hexagonal CsRbNaAs (P6₃mc, No. 186), under 2 GPa pressure
functional: hybrid DFT (HSE06)
mean electron effective mass: 0.18 electron masses